Calculated properties

compound & symmetry & theory & remark & energy relative to the composition-weighted average of Na2SnO3 and Li2SnO3 in their C2/c forms [meV atom⁻¹] \\
\hline
Na3LiSn2O6 & P1 & LDA & doubtful: the cell and its end members may not have kept one structure & 15.47 \\